Crystal	Case	Theory	Remark	Result
sapphire (Al2O3)	Pt_i, total magnetic moment 1 μB for q = +1 and 0 μB for q = 0	r2SCAN + one-dimensional multiphonon theory with HSE06 coupling	one vibration describes it poorly; such values missed their lab check badly, and real capture can be far faster	direct multiphonon hole capture cross-section at 300 K, charge state 0 3.5e-19 cm²
amorphous InGaO_x (In/Ga = 1/5)	O atom (bonded to 3 Ga; 2.84 Å from the defect) at an O vacancy with one H 3.2 Å away (charge -1; as H on metal; the missing O was bonded to 3 Ga; the metals nearest to the vacant site are Ga at 1.6 Å, In at 1.8 Å, Ga at 2.1 Å, Ga at 3.1 Å and Ga at 3.4 Å)	r²SCAN	such values missed their lab check; a learned potential made the glass; metals trap two of the electrons, and in HSE06 such forms are almost never as stable as charge +1	C_Q(¹⁷O) 6.67 MHz; ηQ 0.58
cubic AlAs	He_i, in the lowest-lying minimum on its diffusion path	r²SCAN	not checked against measurements	principal value of the isotropic elastic dipole tensor, P, for q = 0 (positive = expansive) 1.9 eV
an extra Ni atom in amorphous SiOCN with 11% H	charge -1, Fermi level at mid-gap, mean over cells' lowest sites	PBEsol on r2SCAN geometries	not checked against measurements; the glass is a bond-switching model; this method may prefer other sites	insertion energy relative to bulk Ni 2.83 eV; solution energy relative to an isolated Ni atom -2.63 eV
hydroxylated monoclinic HfO2(-111) with 2.3 terminal and 2.3 bridging OH/nm²	reaction O-H* + Mn(EtCp)2 → O-Mn(EtCp)* + EtCpH (first ligand exchange), 1.31 nm² supercell	transition-state theory on HSE06-D3(BJ)//r2SCAN+rVV10	r2SCAN+rVV10 missed its lab check on barriers; a lower path may exist; crowded by its periodic images	log10(k/s⁻¹) from the adsorbed state at 100 °C 6.6; log10(k/s⁻¹) from the adsorbed state at 200 °C 8.0; log10(k/s⁻¹) from the adsorbed state at 300 °C 8.9; log10(k/s⁻¹) from the adsorbed state at 400 °C 9.6
TaCl5 adsorbed on fluorinated bixbyite In2O3(111), with 3.4 bridging F per nm²	coverage 0.56 per nm², intact	r2SCAN+rVV10	a bond of the surface opens	shortest bond from adsorbate Cl to surface In 2.50 Å; shortest bond from adsorbate Ta to surface O 1.92 Å; largest change in Ta-Cl bond length on adsorption 0.310 Å
calcium-doped HfO2 in the polar Pca2_1 phase, Ca on 6.25% of cation sites with compensating V_O on 3.12% of O sites	biaxially strained (+2%) (111) film, single Hf30Ca2O62 SQS, coherent polarization reversal by exchange of the polar and nonpolar spacer layers	r²SCAN	not checked against measurements	energy barrier to polarisation reversal, ΔEb 40.0 meV per formula unit; energy difference between the reversed and initial states at fixed dopant positions 27.1 meV per formula unit; spontaneous polarization Ps (half the switched charge along c) 36.6 μC/cm2
amorphous In-Ga-Zn oxide (In:Ga:Zn = 2:1:3)	O atom (neighbours Zn at 1.90 Å (which has 4 O), In at 2.08 Å (5 O), In at 2.15 Å (6 O), In at 2.28 Å (6 O)), defect-free, quenched sample 3, 1 eV broadening, energy scale calibrated to ZnO's measured peak	r2SCAN with half a core hole	such values missed their lab check; a learned potential made the glass	leading-edge position of the O K-edge XAS at σ_abs = 0.25 Mb 531.70 eV; normalized first moment of the O K-edge XAS spectrum over 528–548 eV 538.85 eV; location of the 1st of 5 maxima in the O K-edge absorption cross-section 533.7 eV; O K-edge absorption peak energy (2nd of 5 peaks) 535.8 eV; E_peak (O K-edge absorption, peak 3 of 5) 539.7 eV; location of the 4th of 5 maxima in the O K-edge absorption cross-section 542.5 eV